Formula & System & Functional & Remark & Result \\
\hline
α-cristobalite SiO2(101) with 4.9 single silanols per nm² & Al atom (bonded to 2 C and Cl, and to O of the surface) of intact adsorbed AlEt2Cl, coverage 0.61 per nm² & HSE06 ΔSCF on r2SCAN+rVV10 geometries & its lab check passed, but had no case like this; its calibration, in a metal, may not carry over & Al 2p3/2 binding energy (referenced to the vacuum level of the adsorbate-free surface, calibrated to one measured line) 78.94 eV \\
pristine (11̄02) facet of α-phase Al₂O₃ & surface Al atom (bonded to 5 O, and to O of the adsorbate; 0.2 Å below the adsorbate-free surface's top heavy atom) beside intact adsorbed MeOH, 0.82 nm⁻² coverage & PBEsol ΔSCF on r2SCAN+rVV10 geometries & its calibration, in a metal, may not carry over & Al 2p3/2 binding energy (referenced to the vacuum level of the adsorbate-free surface, calibrated to one measured line) 79.06 eV \\
GaAs(110) (clean surface) & Al atom (in C2H6Al; bonded to 2 C, and to 2 As of the surface) of the adsorbed product of the step AlMe3 → AlMe2* + Me*, 0.74 nm⁻² coverage & r2SCAN ΔSCF on r2SCAN+rVV10 geometries & its lab check passed, but had no case like this; its calibration, in a metal, may not carry over; the product may have lower forms & Al 2p3/2 binding energy (referenced to the vacuum level of the adsorbate-free surface, calibrated to one measured line) 78.01 eV \\
RuAl(110) (clean surface) & surface Al atom (bonded to 6 Ru and 3 Al, and to Ru of the adsorbate; 0.1 Å below the adsorbate-free surface's top heavy atom; one of 2 alike) beside intact adsorbed (2,4-dimethylpentadienyl)(ethylcyclopentadienyl)ruthenium, 1.00 nm⁻² coverage & r2SCAN ΔSCF on r2SCAN+rVV10 geometries & its lab check passed, but had no case like this; partly dissociated, with a bond stretched by over 18%; its calibration, in a metal, may not carry over & Al 2p3/2 binding energy (referenced to the Fermi level, calibrated to one measured line) 71.71 eV \\
AlN(0001) with a 3:4 ratio of adsorbed F to top-layer Al & surface Al atom (bonded to H and 3 N; 1.9 Å below the adsorbate-free surface's top heavy atom) beside intact adsorbed SiH4, 1.00 nm⁻² coverage & r2SCAN ΔSCF on r2SCAN+rVV10 geometries & its lab check passed, but had no case like this; the slab has an unscreened polarization field; the slab's own field lowers the top's lines by roughly 0.55 eV against the substrate's; its calibration, in a metal, may not carry over; a bond of the surface opens & Al 2p3/2 binding energy (referenced to the vacuum level of the adsorbate-free surface, calibrated to one measured line) 80.31 eV \\
pristine Al(111) & surface Al atom (bonded to 6 Al, and to C of the adsorbate; 0.6 Å above the adsorbate-free surface's top heavy atom) beside the adsorbed product of the step GaMe3 → GaMe2* + Me*, 0.91 nm⁻² coverage & RPBE ΔSCF on r2SCAN+rVV10 geometries & its lab check passed, but had no case like this; the product may have lower forms & Al 2p3/2 binding energy (referenced to the Fermi level, calibrated to one measured line) 72.61 eV; ΔE_B(Al 2p3/2) relative to the substrate line -0.04 eV \\
(111)-oriented CoSi₂ with a bare surface ending in the atomic planes Si, Co, Si & Al atom (bonded to C and 2 Cl, and to Co of the surface) of intact adsorbed AlMeCl2, 0.91 nm⁻² coverage & r2SCAN ΔSCF on r2SCAN+rVV10 geometries & its lab check passed, but had no case like this; its calibration, in a metal, may not carry over; at best metastable, as a reacted form is lower & Al 2p3/2 binding energy (referenced to the Fermi level, calibrated to one measured line) 73.48 eV \\
GaN(101̄0) (clean surface) & Al atom (bonded to O and 2 C, and to N of the surface) of intact adsorbed AlMe2(OiPr), 1.01 nm⁻² coverage & HSE06 ΔSCF on r2SCAN+rVV10 geometries & its lab check passed, but had no case like this; its calibration, in a metal, may not carry over; at best metastable, as a reacted form is lower & Al 2p3/2 binding energy (referenced to the vacuum level of the adsorbate-free surface, calibrated to one measured line) 77.42 eV \\
bare monoclinic HfO2(001) & Al atom (bonded to 3 C, and to O of the surface) of intact adsorbed AlEt3, coverage 0.95 per nm² & HSE06 ΔSCF on r2SCAN+rVV10 geometries & its lab check passed, but had no case like this; the surface is metastable, as it has a lower form; its calibration, in a metal, may not carry over; at best metastable, as a reacted form is lower & Al 2p3/2 binding energy (referenced to the vacuum level of the adsorbate-free surface, calibrated to one measured line) 78.01 eV \\
hydroxylated m-ZrO₂(1̄11) slab with 4.5 bridge-bonded OH per nm² of surface & Al atom (bonded to 3 C, and to O of the surface) of intact adsorbed AlEt3, 0.75 nm⁻² coverage & HSE06 ΔSCF on r2SCAN+rVV10 geometries & its lab check passed, but had no case like this; its calibration, in a metal, may not carry over; a bond of the surface opens & Al 2p3/2 binding energy (referenced to the vacuum level of the adsorbate-free surface, calibrated to one measured line) 76.59 eV \\
pristine Cu(111) & Al atom (in CH3Al; bonded to C, and to 3 Cu of the surface) of the adsorbed product of the step AlMe2* → AlMe* + Me* (earlier: AlMe3 monomer dissociates at its bond to Me), 1.14 nm⁻² coverage & RPBE ΔSCF on r2SCAN+rVV10 geometries & its lab check passed, but had no case like this; its calibration, in a metal, may not carry over; the product may have lower forms & Al 2p3/2 binding energy (referenced to the Fermi level, calibrated to one measured line) 72.73 eV \\
bare anatase TiO2(101) & Al atom (bonded to 2 C and Cl, and to O of the surface) of intact adsorbed AlMe2Cl, coverage 0.86 per nm² & PBEsol ΔSCF on r2SCAN+rVV10 geometries & its lab check passed, but had no case like this; its calibration, in a metal, may not carry over & Al 2p3/2 binding energy (referenced to the vacuum level of the adsorbate-free surface, calibrated to one measured line) 78.23 eV \\
TiN(100) (clean surface) & Al atom (bonded to C and 2 Cl, and to N of the surface) of intact adsorbed AlMeCl2, 0.86 nm⁻² coverage & r2SCAN ΔSCF on r2SCAN+rVV10 geometries & its lab check passed, but had no case like this; its calibration, in a metal, may not carry over & Al 2p3/2 binding energy (referenced to the Fermi level, calibrated to one measured line) 74.75 eV \\
pristine Co(0001) & Al atom (in AlCl2; bonded to 2 Cl, and to 3 Co of the surface) of the adsorbed product of the step AlCl3 → AlCl2* + Cl*, 1.19 nm⁻² coverage & PBEsol ΔSCF on r2SCAN+rVV10 geometries & its lab check passed, but had no case like this; its calibration, in a metal, may not carry over; the product may have lower forms & Al 2p3/2 binding energy (referenced to the Fermi level, calibrated to one measured line) 73.41 eV \\